DFT results

Compound, System, Functional, Si-F distance at the transition state (a bond that the reaction forms) [Å], Si-H distance at the transition state (a bond that the reaction forms) [Å], Scissile F–H bond length in the transition structure [angstrom], TS bond distance of the Si–Si bond cleaved in the reaction [angstrom], Lower limit for the imaginary reaction-coordinate frequency of the activated complex [cm⁻¹]
"Si(110), with one H on each top Si atom", "etch step (*Si)(*SiH)2SiF + HF(g) → (*Si)(*SiH)SiF2 + *SiH2 (HF breaking the Si-Si chain bond), 1.25 nm² cell", r2SCAN+rVV10, 1.91, 1.72, 1.26, 2.67, 927